DFT results

- orthorhombic Ca2CuO3 (Immm), substitutional Y impurity at the Ca site, doped with 10% yttrium: r2SCAN meta-GGA near-Fermi-level density of states (DOS, window half-width ≈ 0.4 eV) 0.174 states/eV per atom
- orthorhombic PtZn (Pmmn): SG4 near-Fermi-level density of states (DOS, window half-width ≈ 0.4 eV) 0.331 states/eV per atom
- hexagonal IrAl3 (P6_3/mmc), substitutional Co impurity at the Al site (11-fold site), doped with 16.7% cobalt: r2SCAN meta-GGA near-Fermi-level density of states (DOS, window half-width ≈ 0.4 eV) 0.495 states/eV per atom
- tetragonal La2YPt2 (P4/mbm), neutral Y-on-Pt antisite defect, 30 atoms per supercell: SG4 near-Fermi-level density of states (DOS, window half-width ≈ 0.4 eV) 1.030 states/eV per atom
- CsCl-type CoSi (Pm-3m): revTPSS near-Fermi-level density of states (DOS, window half-width ≈ 0.4 eV) 0.608 states/eV per atom, near-E_F spin polarization -54.06 %, highest spin moment of any atom 0.680 Bohr magnetons
- monoclinic ordered Sr1.5Ca0.5PdNiAs4 (Cm): r2SCAN meta-GGA near-Fermi-level density of states (DOS, window half-width ≈ 0.4 eV) 0.368 states/eV per atom, mixing enthalpy with respect to Amm2 Sr2PdNiAs4 and Amm2 Ca2PdNiAs4 6.061 meV per atom
- Ti2ZnN (P63/mmc), Pb substituting for Ti, 1 in 16: optB88-vdW near-Fermi-level density of states (DOS, window half-width ≈ 0.4 eV) 0.530 states/eV per atom
- orthorhombic MgCuPI (Pmm2): DFT (PBEsol) near-Fermi-level density of states (DOS, window half-width ≈ 0.4 eV) 0.466 states/eV per atom
- triclinic Ta3Nb2TiC6 (P-1), substitutional B impurity at the C site (next to 2 Nb, 3 Ta and 1 Ti), substitution level 1/12: HSE06 hybrid DFT near-Fermi-level density of states (DOS, window half-width ≈ 0.4 eV) 0.276 states/eV per atom
- Sc2Ga2Al (P4/mbm), neutral Al-on-Sc antisite, 30-atom cell: DFT (PBEsol) near-Fermi-level density of states (DOS, window half-width ≈ 0.4 eV) 0.486 states/eV per atom
- Sn2Ge5 (P1), neutral Ge-on-Sn antisite (site 2 of 4), 28-atom cell: DFT (PBEsol) near-Fermi-level density of states (DOS, window half-width ≈ 0.4 eV) 0.080 states/eV per atom
- Pt2Al3 (P-3m1), Na substituting for Al (6-fold site), 1 in 18: r2SCAN+D3(BJ) near-Fermi-level density of states (DOS, window half-width ≈ 0.4 eV) 0.197 states/eV per atom